Calculated properties

clean Si(001)-(2×1) surface, reaction GeH2(g) → GeH2* (addition to dangling bonds; the Ge atom bridges the two sites) at the two atoms of one dimer (bare Si and bare Si), lateral cell area of 2.36 nm² by r2SCAN+rVV10 -> d(Ge–Si) in the product (shorter of the two new bonds) 2.38 Å, r(Ge-Si) of the longer of the two newly formed bonds in the final state 2.38 Å